Computed values

RPBE on r2SCAN geometries run on platinum dialuminide (space group Fm-3m), 1/2[1-10](111) slip, glide plane in the 1.71 Å interlayer gap (remark: not checked against measurements) finished: γ_usf with in-plane atomic positions held fixed and relaxation along the plane normal = 1202 mJ/m²
PBEsol ΔSCF on r2SCAN+rVV10 geometries run on Mo(110)-(2×1)-O (θ = 1/2, 3-fold hollow sites), surface Mo atom (bonded to 2 O and 10 Mo, and to N of the adsorbate; 1.0 Å below the adsorbate-free surface's top heavy atom) beside intact adsorbed imidazole, surface coverage 0.89 nm⁻² (remark: its lab check passed, but had no case like this; at best metastable, as a reacted form is lower) finished: Mo 3d5/2 core-electron binding energy (CEBE) from EF on a scale anchored to one measured line = 228.37 eV, Mo 3d5/2 relative binding energy (substrate line set to zero) = 0.47 eV
r2SCAN+rVV10 run on O-covered RuAl(110) at a coverage of 23.9 O atoms/nm², starting from the clean surface, removal of one surface atom as AlO(g), 1.00 nm² supercell (remark: not checked against measurements; a rebuilt layer, which a real surface needn't reach; an upper bound; r2SCAN+rVV10's magnetism here may be an artefact) finished: energy cost of removal at the easiest site found, with any ligands abstracted from the surface = 7.71 eV
rev-vdW-DF2 on r2SCAN+rVV10 geometries run on single Ni atom adsorbed on a free-standing 1H-MoS2 monolayer containing one substitutional Nb at one Mo site (remark: not checked against measurements; the path crosses beside the opening) finished: permeation barrier across the sheet, referenced to the landing site = 3.18 eV
r2SCAN meta-GGA run on non-crystalline In–Ga–Zn oxide with [In]:[Ga]:[Zn] = 10:1:1, Ga atom (bonded to 6 O; 2.61 Å from the defect) at interstitial H (charge -1; as a hydroxyl; nearest metals In at 2.6 Å, Ga at 2.6 Å, Ga at 2.8 Å, In at 2.8 Å and In at 3.1 Å) (remark: not checked against measurements; a learned potential made the glass; it may ionize in a larger cell; metals trap two of the electrons, and in HSE06 such forms are almost never as stable as charge +1; includes a lasting rearrangement of the glass; without the cell's charged background, about 0.2 eV higher per unit of positive charge; with the core hole its sign may differ) finished: initial-state Ga 1s core-level binding energy shift relative to the Ga average in the defect-free film = 0.15 eV, initial-state contribution to the Ga 1s binding energy shift, referenced to the same atom with no defect present = 0.28 eV
optB88-vdW//rev-vdW-DF2 run on adsorbed I atom on Cl-precovered Ru(0001), Cl precoverage 7.9 × 10¹⁴ cm⁻², supercell area of 1.02 nm² (remark: the same calculation in rev-vdW-DF2 missed its lab check on clean surfaces) finished: adsorption energy, with more negative values meaning stronger binding = -1.94 eV, ΔΔE_ads vs. clean surface (positive = weaker binding) = 1.66 eV
r2SCAN meta-GGA run on amorphous In-Ga-Zn oxide (In:Ga:Zn = 1:3:6), O atom (bonded to 2 Ga and 1 Zn; 3.12 Å from the defect) at an O vacancy (charge +2; the missing O was bonded to 1 Ga and 2 Zn; nearest metals Zn at 1.9 Å, Ga at 2.4 Å, Zn at 2.5 Å, Ga at 2.8 Å and Zn at 3.6 Å) (remark: not checked against measurements; a learned potential made the glass; without the cell's charged background, about 0.2 eV higher per unit of positive charge; with the core hole its sign may differ) finished: initial-state O 1s core-level binding energy shift relative to the O average in the defect-free film = 0.20 eV, initial-state contribution to the O 1s binding energy shift, referenced to the same atom with no defect present = 0.04 eV
HSE06//r2SCAN+rVV10 run on F-covered GaN(10-10) at a coverage of 6.1 F atoms/nm², starting from the clean surface, reaction 1/2 F2(g) → F(surface), 0.99 nm² supercell (remark: not checked against measurements; a rebuilt layer, which a real surface needn't reach) finished: average reaction energy from zero to this coverage = -3.18 eV, incremental reaction energy, averaged from 2.0 per nm² up to this coverage = -3.33 eV
r2SCAN+rVV10 + transition-state theory with a kT/h prefactor run on regular Si-O bond near the a-HfO2/a-SiO2 interface, 1.3 Å into the amorphous SiO2 from interface 1, total charge 0, reaction: Si-O + a free H atom → Si• + H-O (remark: one path at one site in one model; the bonds that change differ from those named; the path may cross electronic states; an end point may not be fully relaxed; more than one step, with one saddle converged; not checked against measurements) finished: log₁₀ of the forward reaction rate (s⁻¹) including zero-point energy at 125 °C = -12.3, log₁₀ of the forward reaction rate (s⁻¹) including zero-point energy at 400 °C = -1.8
scalar-relativistic r2SCAN run on neutral Tc atom interacting with a neutral Pt atom in vacuum, energetically most favorable electronic state identified finished: highest occupied one-electron energy level at an internuclear separation of 0.4 Å = -4.02 eV, highest occupied one-electron energy level at an internuclear separation of 0.45 Å = -3.49 eV, highest occupied one-electron energy level at an internuclear separation of 0.5 Å = -3.32 eV, highest occupied one-electron energy level at an internuclear separation of 0.6 Å = -3.46 eV, highest occupied one-electron energy level at an internuclear separation of 0.7 Å = -4.79 eV, highest occupied one-electron energy level at an internuclear separation of 0.8 Å = -4.69 eV
RPBE//rev-vdW-DF2 run on palladium difluoride (space group Pbca) (remark: not checked against measurements; counts from a falsely ferromagnetic state of an element; open d shells are described poorly without a U) finished: ΔGf(200 °C) from Pd(s) and F2(g, 1 bar), harmonic approximation = -0.745 eV per atom, ΔGf(300 °C) from Pd(s) and F2(g, 1 bar), harmonic approximation = -0.693 eV per atom, ΔGf(400 °C) from Pd(s) and F2(g, 1 bar), harmonic approximation = -0.642 eV per atom
ωB97M-V//ωB97X-D3(BJ) run on gaseous CH2CH2P(O)(OH)2 (remark: not checked against measurements) finished: adiabatic electron affinity including structural rearrangement of the anion = 3.43 eV
DFT (PBEsol) run on ZrO2 (Pca2₁), (111)-oriented layer strained biaxially by -1%, whole-crystal polarization flip by way of the tetragonal polymorph (remark: not checked against measurements) finished: activation barrier for ferroelectric switching = 40.4 meV per formula unit, switched charge density along c divided by two (Ps) = 56.7 μC cm⁻²
RPBE on rescaled r2SCAN geometries run on Co (space group Fm-3m), Mn-Mn pair (Mn on Co's site), 108-site supercell, 4.31 Å apart, on lattice sites 4.30 Å apart, sharing 2 host neighbours, parallel moments (remark: the same calculation in r2SCAN missed its lab check on indium's pairs in Cu and Ag) finished: Eb (positive if bound) = -0.033 eV
transition-state theory with Eckart tunneling on ωB97M-V//ωB97X-D3(BJ) run on BCl3 + SiHCl3 → BCl2SiCl3 + HCl (silylation, gas phase) (remark: not checked against measurements) finished: decadic logarithm of the reaction rate constant in cm³ per molecule per second at 100 °C in the high-pressure limit = -41.8, decadic logarithm of the reaction rate constant in cm³ per molecule per second at 200 °C in the high-pressure limit = -36.0, decadic logarithm of the reaction rate constant in cm³ per molecule per second at 300 °C in the high-pressure limit = -32.2, decadic logarithm of the reaction rate constant in cm³ per molecule per second at 400 °C in the high-pressure limit = -29.5
r2SCAN meta-GGA run on single Li impurity atom in densified SiO2 glass, charge state q = 0, lowest-energy site per supercell, averaged over supercells (remark: not checked against measurements; the glass is a bond-switching model; charge or spin leaves the guest in some cells) finished: formation energy with μ_Li = E(bulk Li) = 0.17 eV, solution energy with a gas-phase Li atom as reference = -1.40 eV
r2SCAN+rVV10 run on bare NiSi (010) substrate (Pnma axes, b < a, c), O atom (bonded to Ru, and to Si of the surface; one of 3 alike) of intact adsorbed RuO4, surface coverage 0.89 nm⁻² (remark: the thin slab distorts; the surface is metastable, as it has a lower form; partly dissociated, with a bond stretched by over 18%; at best metastable, as a reacted form is lower) finished: bond distance R(O–Ru) = 2.02 Å, O–Si bond length to the surface = 1.61 Å, height h above the top non-H atom of the adsorbate-free slab = 1.7 Å
transition-state theory on rev-vdW-DF2//r2SCAN+rVV10 run on amorphous HfO2 film surface with an areal OH density of 6.7/nm², reaction O-H* + HfCp(OMe)3 → O-Hf(C5H5)(OMe)2* + MeOH (HfCp(OMe)3 = (cyclopentadienyl)trimethoxohafnium), surface cell area 1.19 nm², p = 10 Pa (remark: this method missed its lab check on sticking probabilities; includes a surface proton's move; one patch of a glass that a learned potential made) finished: base-10 logarithm of the per-site net rate in s⁻¹ at 150 °C, assuming no competing reactions = 4.1, base-10 logarithm of the per-site net rate in s⁻¹ at 250 °C, assuming no competing reactions = 4.1, base-10 logarithm of the per-site net rate in s⁻¹ at 350 °C, assuming no competing reactions = 4.0, base-10 logarithm of the per-site net rate in s⁻¹ at 450 °C, assuming no competing reactions = 3.1
r2SCAN with HSE06 band edges run on rutile MgF2 (space group P42/mnm), Si on F's site (remark: an unsure finite-size correction) finished: zero-phonon line (ZPL) for hole capture at q = +2 = 5.21 eV, reorganisation energy λ for hole capture by a centre of charge +2 = 2.71 eV, ⟨ħω⟩ (h⁺ capture, initial q = +2) = 44 meV, Huang–Rhys factor S (lower bound, hole capture, q = +2) = 60.9, classical hole capture barrier from the configuration coordinate diagram (initial charge +2) = 0.58 eV, luminescence band width at 300 K for capture of a hole by the defect with charge +2 = 0.98 eV
rev-vdW-DF2 run on reaction TaCp(NH)(CO)2* → TaCp(NH)(CO)* + CO* on N-terminated ε-TaN(10-11) (remark: this method puts whole depositions too far uphill) finished: ΔE_rxn (species adsorbed separately) = -0.13 eV
DD-r2SCAN run on wurtzite AlN (space group P63mc), Mn on Al's site, in its lowest form at each charge (remark: not checked against measurements) finished: lowest principal value of the defect elastic dipole, q = +1, Fermi energy at the valence-band maximum (expansion positive) = -3.3 eV, middle of the three eigenvalues of the elastic dipole P, charge state q = +1, Fermi level pinned at the VBM, P > 0 for expansion = 2.4 eV, highest principal component of the elastic dipole tensor, P_max (charge state +1, Fermi level at the valence band maximum, positive for expansion of the host) = 4.1 eV
optB88-vdW//rev-vdW-DF2 run on the reaction Ni(Cp)* → Ni(cyclo[CCHCHCHCH])* + H* on Al/Ni-terminated NiAl(110) precovered with 1.8 Ni(Cp) per nm², 1.64 nm² cell (remark: the same calculation in rev-vdW-DF2 missed its lab check on clean surfaces' barriers; the clean surface's cell may differ in width) finished: change in transition-state energy from the clean surface, with both energies relative to the gas = 0.02 eV
ωB97M-V//ωB97X-D3(BJ) run on the gas-phase ion-pair formation e⁻ + InCl2(OH) → InCl(OH)⁺ + Cl⁻ + e⁻ (remark: not checked against measurements) finished: thermochemical threshold at 0 K = 8.05 eV
optB88-vdW//rev-vdW-DF2 run on CCNC* dissociation into C2* and CN* on the Al/Co-terminated CoAl(110) surface (remark: not checked against measurements; the program warned about an electronic state) finished: ΔE_rxn (species adsorbed separately) = -0.67 eV